Computed values

monoclinic Y2SiMoO8 [C2]; HSE06; theoretical widest gap near the Fermi level: 3.699 eV; theoretical gap between filled and empty levels: 3.699 eV
tetragonal Al5InAs6 [P-4m2], As-site C (C_As) (site 2 of 3), substitution level 1/12; revTPSS (remark: doubtful); net spin moment of the cell: 0.251 μB; largest spin moment on one atom: 0.042 μB
orthorhombic In4AuIrSr2 [Amm2], neutral vacant Ir site (Va_Ir), 32 atoms/cell; vdW-DF3-opt2; density of states within about 0.4 eV of the Fermi level: 0.481 states/eV per atom
hexagonal Ga9Fe2La [P6/mmm], neutral interstitial Ga (Ga_i), 24-atom host supercell, chemical potentials taken from the elemental phases; HSE06 (remark: doubtful: it includes the strain energy of another functional's geometry); defect formation energy: 1.54 eV
Cs2NaVF6 [R-3m], neutral Cs vacancy (site 1 of 2), 40-atom cell; HSE06 (remark: doubtful); theoretical widest gap near the Fermi level: 1.773 eV
orthorhombic Cd2MgTe3 (110) [Cmc2_1], 4.5 Å thick; r²SCAN; surface energy: 0.26 J/m²
Sn5GeSi4 [Cm], neutral Ge-on-Si antisite (next to 4 Sn), 30-atom cell, from the pure elements; SOGGA; defect formation energy: -0.20 eV
orthorhombic AlCoLa (100) [Pbcm], 11.1 Å thick; r2SCAN+rVV10; density of states within about 0.2 eV of the Fermi level: 0.732 states/eV per atom
Sc2Rh3Sn2 [Cm]; PET-OMat-S (machine-learned potential); volume: 18.6 Å³ per atom
cubic TlNaRb2F6 [Fm-3m], neutral Tl antisite on the Rb site (Tl_Rb), 40-atom host supercell, chemical potentials taken from the elemental phases; LDA (remark: doubtful: it includes the strain energy of another functional's geometry); defect formation energy: 2.51 eV
monoclinic Hf6C3N2O (100) [C2/m], 6.8 Å thick; HSE06 (remark: doubtful: it includes the strain energy of another functional's geometry); surface energy: 2.03 J/m²
orthorhombic HfBaSe3 (110) [Cmcm], 10.0 Å thick; HSE06; mean distance to the nearest neighbour: 2.676 Å; distance between the film's outermost nuclei: 9.826 Å; shortest distance between two atoms: 2.411 Å
tetragonal TiTa2O6 [P4_2/mnm]; MACE-MPA-0 (machine-learned potential); elastic constant C44: 74.67 GPa; Poisson's ratio (Hill average): 0.329; longitudinal speed of sound in a polycrystal: 6.135 km/s; transverse speed of sound in a polycrystal: 3.096 km/s; elastic Debye temperature: 455.9 K
orthorhombic SrBaSi [Pnma], Ba-site Y (Y_Ba), substitution level 1/8; AM05 (remark: doubtful); net spin moment of the cell: 0.333 μB; largest spin moment on one atom: 0.099 μB
triclinic Mo13V2 (100) [P-1], 10.2 Å thick; BLYP (remark: doubtful: it includes the strain energy of another functional's geometry); surface energy: 2.48 J/m²
orthorhombic MgSr2Sb2 (010) [Cmc2_1], 8.8 Å thick; HSE06; surface energy: 0.61 J/m²